When WSi2 [I4/mmm] (C11b structure, in shear on (001) along [100], other stresses relaxed) is calculated with r2SCAN (remark: past the first instability in r2SCAN), the volumetric strain at a shear strain of 24.5% is 4.4 %, the volumetric strain at a shear strain of 26.2% is 5.3 % and the volumetric strain at a shear strain of 28% is 6.5 %.
When w-AlN:Lu with Lu at 4.17% of cation sites (fully relaxed, single Al46Lu2N48 SQS) is calculated with HSE06 on r2SCAN+rVV10 geometries (remark: this method missed its lab check), the computed band gap (counting any defect levels) is 5.5 eV.
We ran transition-state theory on rev-vdW-DF2//r2SCAN+rVV10 (no better than guessing on published processes) on the initial uptake of bis(cyclopentadienyl)dihydridomolybdenum after the inhibitor aniline (100 Pa; a layer with a one-molecule gap in each cell wherever it stays) on clean Mo(110) compared with amorphous SiO2 with an OH density of 4.1 nm⁻² (precursor pressure at the surface 10 Pa) (remark: this method missed its lab check on sticking probabilities; first steps on ideal surfaces, not a film's selectivity; one patch of a glass that a learned potential made; the slab has a lower form; this approach missed its lab check on selectivity; uptake on Mo(110) may be too high; uptake on SiO2 may be too high) and found that its log10(R_Mo(110)/R_SiO2) for uptake at 350 °C is 6.5.
When cadmium on the aluminum site in B2 NiAl is calculated with PBEsol (remark: not checked against measurements), the Ω_rel is 5.9 Å³, the formation energy sensitivity to equibiaxial tensile strain in the (001) plane, ∂E_form/∂ε is -44 meV/% and the dE_f/dε (uniaxial stress ∥ [100], tensile ε > 0) is -13 meV/%.
We ran r2SCAN+rVV10 on the reaction MoCl5 → MoCl4(CH3)* + Cl* (in which the surface's Si-C bond parts, with what it took from the surface in brackets) on a-SiO2 (4.1 Si-CH3/nm²) (slab cell with a surface area of 1.45 nm²) (remark: one patch of a glass that a learned potential made; the slab may have a lower form) and found that its net Bader charge of the reacting Si atom at the TS is 3.03 e, its net Bader charge of the reacting C atom at the TS is -0.41 e, its net Bader charge of the reacting Mo atom at the TS is 2.05 e and its net Bader charge of the reacting Cl atom at the TS is -0.59 e.
When an In atom (bonded to 4 O; to 5 O without the defect; 2.60 Å from the defect) at an O vacancy (charge 0; the missing O was bonded to 3 In and 1 Ga; nearest metals In at 1.7 Å, Ga at 1.8 Å, In at 2.4 Å, In at 2.6 Å and Zn at 3.3 Å) in amorphous InGaZnO4 with a low mass density of 5.53 g cm⁻³ is calculated with HSE06 on r2SCAN geometries (remark: such values missed their lab check, which had only other elements; a learned potential made the glass; the sign means little, as η is near 1), the C_Q (e²qQ/h) of ¹¹⁵In is -195 MHz.
When CeO2 [Fm-3m, No. 225] (cubic fluorite, shear plane (001), shear direction [110], all other σ_ij = 0) is calculated with r2SCAN, the strain perpendicular to the slip plane at a shear strain of 21% is 1.5 %.
When a (2 1 0)-oriented surface of MoSi2 (C11b structure, unreconstructed, vicinal to (110)) is calculated with LDA on rescaled PBEsol geometries (remark: not checked against measurements), the surface formation energy is 2.8 J/m².
When a surface Al atom (bonded to 4 O, and to N of the adsorbate; 1.5 Å below the adsorbate-free surface's top heavy atom) beside intact adsorbed NH on non-crystalline Al2O3 carrying 7.2 OH per nm² of surface (0.90 nm⁻² coverage) is calculated with r2SCAN+rVV10 (remark: one small patch, and a learned potential made the glass; the surface is metastable, as it has a lower form; at best metastable, as a reacted form is lower; a bond of the surface opens), the minimum Al–O bond length is 1.74 Å, the longest Al-O bond distance is 1.85 Å and the length of the Al-N bond to the adsorbed species is 2.07 Å.
We ran detailed balance with unit sticking on RPBE//rev-vdW-DF2 on CO adsorbed on the Al/Co-terminated CoAl(110) surface (remark: the same calculation in rev-vdW-DF2 missed its lab check on binding energies) and found that its log10 k_des(200 °C) in s⁻¹ is -3.6, its log10 k_des(300 °C) in s⁻¹ is -0.3 and its log10 k_des(400 °C) in s⁻¹ is 2.1.
We ran PBEsol on anatase-phase TiO2 in which 1 Ga and 1 Sb replace Ti atoms in a cell of 8 formula units (space group P-42m, lowest-energy configuration sampled, fully relaxed at zero pressure) (remark: not checked against measurements) and found that its computed band gap is 2.3 eV.
When GeTe [R3m, No. 160] (polar rhombohedral structure, in tension along [10-10], other stresses relaxed) is calculated with PBEsol, the true stress σ at a tensile strain of 0.5% is 0.39 GPa, the true stress σ at a tensile strain of 1% is 0.68 GPa, the true stress σ at a tensile strain of 1.19% is 0.68 GPa, the true stress σ at a tensile strain of 1.38% is -0.42 GPa, the true stress σ at a tensile strain of 1.75% is -0.23 GPa and the true stress σ at a tensile strain of 2.5% is 0.22 GPa.